compound, symmetry, system, theory, remark, ΔE_sub [eV]
WMo2Cr, P4mm, "Re substituting for W, 1 in 8", SCAN+rVV10, doubtful: it includes the strain energy of another functional's geometry, -0.07
CrGaSe3, Cc, "Ti substituting for Cr, 1 in 6", rVV10, -, -1.24
orthorhombic BeSnPAs, I212121, "Nb-on-Sn substitution (Nb_Sn), on 1 of 8 sublattice sites", HSE06, doubtful: it includes the strain energy of another functional's geometry, 0.99
Mg2LaAg, F-43m, "Al substituting for Mg (next to 4 Ag and 4 Mg), 1 in 16", r2SCAN, -, -0.23
trigonal intermetallic HfTi3Al2, P-3m1, "Nb-on-Hf substitution (Nb_Hf), on 1 of 6 sublattice sites", MACE-MPA-0 (machine-learned potential), -, 0.05
rhombohedral CdSnO3, -, "Al-on-Cd substitution (Al_Cd), on 1 of 8 sublattice sites", r2SCAN+D3(BJ)-ATM, -, -2.27
monoclinic Zr2S3Te, C2/m, "Sb-on-S substitution (Sb_S) (site 2 of 3), on 1 of 18 sublattice sites", HSE06+D3(BJ), doubtful: it includes the strain energy of another functional's geometry, 3.11
rhombohedral indium gallium aluminum arsenide (InGa5Al2As8), R3m, "Pb-on-Al substitution (Pb_Al) (site 1 of 2), on 1 of 6 sublattice sites", r2SCAN+rVV10, -, 2.18